Simulation summary

Q: What does an optimally tuned hybrid (PBE-based) give for AgAlO2 (Fmmm)?
A: The tuned share of exact exchange at short range is 39.2 % and the spread of the Wannier function that it's tuned on is 0.92 Å².

Q: What does an optimally tuned hybrid (PBE-based) give for RbPO3 (Cmcm)?
A: The tuned share of exact exchange at short range is 36.0 % and the spread of the Wannier function that it's tuned on is 1.75 Å².

Task: estimate the an optimally tuned hybrid (PBE-based) result for AgHg3Si2OF13 (R3m).
Answer: tuned share of exact exchange at short range 48.4 % and spread of the Wannier function that it's tuned on 0.68 Å²

Task: estimate the an optimally tuned hybrid (PBE-based) result for In2Se2S (Cc).
Answer: tuned share of exact exchange at short range 28.9 % and spread of the Wannier function that it's tuned on 2.15 Å²

Task: estimate the an optimally tuned hybrid (PBE-based) result for K9SrMo5TcO24 (P1).
Answer: tuned share of exact exchange at short range 29.2 % and spread of the Wannier function that it's tuned on 2.95 Å²

Q: What does an optimally tuned hybrid (PBE-based) give for LiLuScTaO6 (R3)?
A: The tuned share of exact exchange at short range is 27.2 % and the spread of the Wannier function that it's tuned on is 1.04 Å².

Q: What does an optimally tuned hybrid (PBE-based) give for B8 MgTe?
A: The tuned share of exact exchange at short range is 33.1 % and the spread of the Wannier function that it's tuned on is 3.19 Å².

Task: estimate the an optimally tuned hybrid (PBE-based) result for CaLuAgTe3 (P2_1/m).
Answer: tuned share of exact exchange at short range 36.8 % and spread of the Wannier function that it's tuned on 3.23 Å²

Q: What does an optimally tuned hybrid (PBE-based) give for BaO (F-43m)?
A: The tuned share of exact exchange at short range is 22.4 % and the spread of the Wannier function that it's tuned on is 2.12 Å².

Task: estimate the an optimally tuned hybrid (PBE-based) result for Li2Lu3HfTa2O11N (P1).
Answer: tuned share of exact exchange at short range 22.3 % and spread of the Wannier function that it's tuned on 1.68 Å²

Q: What does an optimally tuned hybrid (PBE-based) give for K2NiAs2 (Cmcm)?
A: The tuned share of exact exchange at short range is 9.3 % and the spread of the Wannier function that it's tuned on is 1.08 Å².

Task: estimate the an optimally tuned hybrid (PBE-based) result for LiSc2TaO6 (Pmn2_1).
Answer: tuned share of exact exchange at short range 26.5 % and spread of the Wannier function that it's tuned on 1.10 Å²

Task: estimate the an optimally tuned hybrid (PBE-based) result for Bi2S3 (R-3m).
Answer: tuned share of exact exchange at short range 17.9 % and spread of the Wannier function that it's tuned on 4.32 Å²

Q: What does an optimally tuned hybrid (PBE-based) give for CsSrSb (P4/nmm)?
A: The tuned share of exact exchange at short range is 34.2 % and the spread of the Wannier function that it's tuned on is 4.94 Å².

Q: What does an optimally tuned hybrid (PBE-based) give for LiSrP (P6_3/mmc)?
A: The tuned share of exact exchange at short range is 26.6 % and the spread of the Wannier function that it's tuned on is 3.32 Å².